intermetallic CaCu2Sn2 [C2/m] was studied in DFT (r2SCAN), where its rms displacement of Ca along the a axis at 298 K equals 0.110 Å, its √⟨u_b²⟩ of Ca at 298 K equals 0.112 Å, its r.m.s. amplitude of thermal vibration of Ca along the c-axis at T = 298 K equals 0.124 Å, its rms displacement of Cu along the a axis at 298 K equals 0.119 Å, its √⟨u_b²⟩ of Cu at 298 K equals 0.092 Å and its r.m.s. amplitude of thermal vibration of Cu along the c-axis at T = 298 K equals 0.089 Å.
Within DFT (r2SCAN), ordered Hg0.25Cd0.75O [Pmn21] is found to have an rms displacement of O along the a axis at 298 K of 0.121 Å, a √⟨u_b²⟩ of O at 298 K of 0.121 Å and a r.m.s. amplitude of thermal vibration of O along the c-axis at T = 298 K of 0.130 Å.
Within DFT (r2SCAN), Ge2MgO6Zn [C2/c] is found to have an rms displacement of Ge along the a axis at 298 K of 0.065 Å, a √⟨u_b²⟩ of Ge at 298 K of 0.068 Å, a r.m.s. amplitude of thermal vibration of Ge along the c-axis at T = 298 K of 0.066 Å, an rms displacement of O along the a axis at 298 K of 0.081 Å, a √⟨u_b²⟩ of O at 298 K of 0.081 Å and a r.m.s. amplitude of thermal vibration of O along the c-axis at T = 298 K of 0.078 Å.
Within DFT (r2SCAN), OPrSbZn [P4/nmm] is found to have a r.m.s. amplitude of thermal vibration of Pr along the c-axis at T = 298 K of 0.091 Å, an rms displacement of Pr perpendicular to c at 298 K of 0.080 Å, a r.m.s. amplitude of thermal vibration of Zn along the c-axis at T = 298 K of 0.136 Å, an rms displacement of Zn perpendicular to c at 298 K of 0.121 Å, a r.m.s. amplitude of thermal vibration of Sb along the c-axis at T = 298 K of 0.104 Å and an rms displacement of Sb perpendicular to c at 298 K of 0.108 Å.
the strontium zinc phosphide Sr2ZnP2 [Ibam] was studied in r²SCAN+rVV10, where its rms displacement of P along the a axis at 298 K equals 0.100 Å, its √⟨u_b²⟩ of P at 298 K equals 0.093 Å and its r.m.s. amplitude of thermal vibration of P along the c-axis at T = 298 K equals 0.091 Å.
the strontium calcium tungsten oxide SrCaW2O8 [I-4m2] was studied in DFT (r2SCAN), where its r.m.s. amplitude of thermal vibration of O along the c-axis at T = 298 K equals 0.133 Å and its rms displacement of O perpendicular to c at 298 K equals 0.140 Å.
K3O3SV [P21/m] was studied in DFT (r2SCAN), where its rms displacement of K along the a axis at 298 K equals 0.160 Å, its √⟨u_b²⟩ of K at 298 K equals 0.142 Å, its r.m.s. amplitude of thermal vibration of K along the c-axis at T = 298 K equals 0.144 Å, its rms displacement of V along the a axis at 298 K equals 0.117 Å, its √⟨u_b²⟩ of V at 298 K equals 0.100 Å and its r.m.s. amplitude of thermal vibration of V along the c-axis at T = 298 K equals 0.109 Å.
Within DFT (r2SCAN), the cobalt nitride Co2N [Pnnm] is found to have an rms displacement of Co along the a axis at 298 K of 0.076 Å, a √⟨u_b²⟩ of Co at 298 K of 0.076 Å, a r.m.s. amplitude of thermal vibration of Co along the c-axis at T = 298 K of 0.072 Å, an rms displacement of N along the a axis at 298 K of 0.077 Å, a √⟨u_b²⟩ of N at 298 K of 0.073 Å and a r.m.s. amplitude of thermal vibration of N along the c-axis at T = 298 K of 0.067 Å.